Task: estimate the r2SCAN result for the (11-21) surface of LaCu2Ga3 [P6/mmm].
Answer: γ_surf 1.14 J/m2

Task: estimate the r2SCAN result for the (101̄0) Ca₇Cu₁₆SnS₁₆ surface [P3̄m1, #164].
Answer: γ_surf 0.73 J/m2

Task: estimate the r2SCAN result for the (211) ScFeB₄ surface [Pbam, #55] (spin-unpolarized).
Answer: γ_surf 2.57 J/m2

Q: What does r2SCAN give for the (001) Ca₂Pt₇InAs₃ surface [I4̄m2, #119]?
A: The γ_surf is 1.07 J/m2.

Q: What does r2SCAN give for the (001) surface of CrPd5PtTe2 [I4mm]?
A: The γ_surf is 0.43 J/m2.

Task: estimate the r2SCAN result for the (110) surface of V7Pt [Im-3m].
Answer: γ_surf 2.75 J/m2

Task: estimate the r2SCAN result for the (011̄) La₅Mn₅O₁₆ surface [P1, #1].
Answer: γ_surf 1.27 J/m2

Task: estimate the r2SCAN result for the (310) Pr₃Si₂ surface [P4/mbm, #127].
Answer: γ_surf 1.06 J/m2

Q: What does r2SCAN+rVV10 give for the (101) Ba₂Ge₂Te₅ surface [Pna2₁, #33]?
A: The γ_surf is 0.50 J/m2.

Q: What does r2SCAN+rVV10 give for the (111) TaNiB surface [Cmcm, #63] (spin-unpolarized)?
A: The γ_surf is 3.16 J/m2.

Q: What does r2SCAN give for the (211) Nb₄NiSi surface [P4/mcc, #124] (spin-unpolarized)?
A: The γ_surf is 2.52 J/m2.

Q: What does r2SCAN give for the (102) Ag₃Al surface [Pmmn, #59]?
A: The γ_surf is 1.01 J/m2.